Computed values

We ran DD-r2SCAN on an O monovacancy (VO) in monoclinic hafnium oxide (on the O site with 4 Hf neighbours at a mean 2.20 Å, net spin 0 μB at charge 0 and 1 μB at charge -1) (remark: such values missed their lab check) and found that its vertical photoionization energy (electron release from charge -1) is 1.60 eV.